| compound | symmetry | system | functional | nearest-neighbor distance averaged over all atoms [Å] | minimum first-shell coordination distance d_min of Sr [Å] | longest center-to-vertex distance in the Sr coordination polyhedron [Å] |
|---|---|---|---|---|---|---|
| BaSr₃Si₄N₈ | No. 8 | +3% (001) biaxial strain, out-of-plane dimension fixed | GGA-PBEsol | 1.973 | 2.608 | 2.955 |